Calculated properties

Formula & Space group & System & Method & Result \\
\hline
marcasite iron disulphide & No. 58 & uniaxial [001] strain of +3% & DFT (LDA) & strain energy 10.71 meV/atom; longitudinal stress in uniaxial tension (+) or compression (−) 8.870 GPa \\
BeZnSe2 & No. 160 & +1.5% biaxial (0001) strain at constant perpendicular cell length & PET-OMAD-S (machine-learned potential) & strain energy 4.370 meV/atom; half-trace of the in-plane stress tensor (compression negative) 2.312 GPa \\
BN & Fmm2 & +3% biaxial strain in the (010) plane, other dimensions held & rev-vdW-DF2 & strain energy 49.66 meV/atom; half-trace of the in-plane stress tensor (compression negative) 27.67 GPa \\
K2Te & Fm-3m & -1% biaxial strain in the (001) plane & PET-MAD-S 1.6 (machine-learned potential) & strain energy 0.833 meV/atom; half-trace of the in-plane stress tensor (compression negative) -0.288 GPa \\
B3 aluminum arsenide & - & under biaxial strain of -0.75% in the (001) plane & DFT (LDA) & strain energy 0.915 meV/atom; half-trace of the in-plane stress tensor (compression negative) -0.884 GPa \\
wurtzite ZnO & P63mc & +3.6% biaxial strain in the (0001) plane & SevenNet-l3i5 (machine-learned potential) & strain energy 19.37 meV/atom; half-trace of the in-plane stress tensor (compression negative) 6.704 GPa \\
rock salt strontium selenide & - & +3% biaxial (001) strain at constant perpendicular cell length & PET-OMat-S (machine-learned potential) & strain energy 16.70 meV/atom; half-trace of the in-plane stress tensor (compression negative) 2.643 GPa \\
ordered Mg0.5Zn0.5O & No. 166 & under biaxial strain of +4.5% in the (0001) plane & PET-MAD-S 1.6 (machine-learned potential) & strain energy 40.86 meV/atom; half-trace of the in-plane stress tensor (compression negative) 14.38 GPa \\
zinc blende gallium(III) arsenide & No. 216 & under biaxial strain of +1.5% in the (001) plane & GFN1-xTB (tight binding) & strain energy 2.688 meV/atom; half-trace of the in-plane stress tensor (compression negative) 1.167 GPa \\
C (carbon) & No. 227 & under biaxial strain of -0.8% in the (001) plane & PET-OMAD-S (machine-learned potential) & strain energy 2.490 meV/atom; half-trace of the in-plane stress tensor (compression negative) -8.882 GPa \\
Mg2Si & Fm-3m & +2% uniaxial strain along [111] & RPBE & strain energy 2.674 meV/atom; longitudinal stress in uniaxial tension (+) or compression (−) 1.921 GPa \\
MoPt & No. 51 & +2.25% biaxial (010) strain at constant perpendicular cell length & MEAM (force field) & strain energy 25.15 meV/atom; half-trace of the in-plane stress tensor (compression negative) 11.16 GPa \\
MgZn2O3 & No. 156 & uniaxial [0001] strain of +1% & rigid-ion Morse (force field) & strain energy 0.622 meV/atom; longitudinal stress in uniaxial tension (+) or compression (−) 1.743 GPa \\
marcasite-type iron diselenide & No. 58 & uniaxial [001] strain of +1% & DFT-PBEsol & strain energy 1.023 meV/atom; longitudinal stress in uniaxial tension (+) or compression (−) 2.162 GPa \\
zinc blende ZnS & - & under biaxial strain of +2% in the (001) plane & Stillinger-Weber (force field) & strain energy 4.006 meV/atom; half-trace of the in-plane stress tensor (compression negative) 1.648 GPa \\
O3-NaCoO2 & R-3m & -0.5% biaxial strain in the (0001) plane & DFT (LDA) & strain energy 0.573 meV/atom; half-trace of the in-plane stress tensor (compression negative) -2.076 GPa \\
hexagonal Na3P & P63/mmc & -1% biaxial strain in the (0001) plane & PET-MAD-S 1.6 (machine-learned potential) & strain energy 1.113 meV/atom; half-trace of the in-plane stress tensor (compression negative) -0.792 GPa \\
zinc blende aluminium phosphide & - & strained +0.75% in shear between [001] and [110] & DFT-PBEsol & strain energy 0.213 meV/atom; τ 0.444 GPa \\
ordered Ga0.5Al0.5N & No. 156 & under biaxial strain of +3% in the (0001) plane & rSCAN & strain energy 27.05 meV/atom; half-trace of the in-plane stress tensor (compression negative) 12.80 GPa \\
RuO2 & P42/mnm & -1.5% biaxial strain in the (001) plane & PET-MAD-S 1.6 (machine-learned potential) & strain energy 6.040 meV/atom; half-trace of the in-plane stress tensor (compression negative) -6.349 GPa \\
zinc blende beryllium telluride & - & +3.6% biaxial (110) strain at constant perpendicular cell length & SCAN & strain energy 25.31 meV/atom; half-trace of the in-plane stress tensor (compression negative) 4.672 GPa \\
wurtzite cadmium(II) sulfide & - & under biaxial strain of +1.5% in the (0001) plane & MS2 & strain energy 3.022 meV/atom; half-trace of the in-plane stress tensor (compression negative) 1.289 GPa \\
ordered Sc0.5Al0.5N & No. 166 & under biaxial strain of -0.8% in the (0001) plane & PET-OMAD-S+D3(BJ) (machine-learned potential) & strain energy 2.147 meV/atom; half-trace of the in-plane stress tensor (compression negative) -4.606 GPa \\
SiC & P-6m2 & -1.5% biaxial strain in the (0001) plane, other dimensions held & GFN1-xTB (tight binding) & strain energy 14.75 meV/atom; half-trace of the in-plane stress tensor (compression negative) -10.32 GPa \\
rock-salt NaBr & Fm-3m & -2% uniaxial strain along [001] & r2SCAN+D3(BJ) & strain energy 1.864 meV/atom; longitudinal stress in uniaxial tension (+) or compression (−) -1.179 GPa \\
B3N2P & I-4m2 & -2% biaxial strain in the (100) plane & AM05 & strain energy 14.17 meV/atom; half-trace of the in-plane stress tensor (compression negative) -15.11 GPa \\
GaBAs2 & No. 115 & under biaxial strain of -2.4% in the (001) plane & MACE-MPA-0 (machine-learned potential) & strain energy 7.079 meV/atom; half-trace of the in-plane stress tensor (compression negative) -2.497 GPa \\
rock salt niobium(IV) carbide & No. 225 & under biaxial strain of +1.6% in the (111) plane & PET-OMat-S (machine-learned potential) & strain energy 7.565 meV/atom; half-trace of the in-plane stress tensor (compression negative) 6.837 GPa \\
InAlO3 & No. 160 & under biaxial strain of -0.5% in the (0001) plane & PET-OMAD-S+D3(BJ) (machine-learned potential) & strain energy 0.602 meV/atom; half-trace of the in-plane stress tensor (compression negative) -1.816 GPa \\
CsCl-type ZrRu & - & +3% biaxial (001) strain at constant perpendicular cell length & PET-MAD-S 1.6 (machine-learned potential) & strain energy 34.68 meV/atom; half-trace of the in-plane stress tensor (compression negative) 9.847 GPa \\
zinc-blende ZnSe & F-43m & -1.6% uniaxial strain along [001] & DFT-PBE & strain energy 0.784 meV/atom; longitudinal stress in uniaxial tension (+) or compression (−) -0.619 GPa \\
Ge5Si & No. 156 & under biaxial strain of +2.25% in the (11-20) plane & PET-OMAD-S (machine-learned potential) & strain energy 10.12 meV/atom; half-trace of the in-plane stress tensor (compression negative) 3.121 GPa \\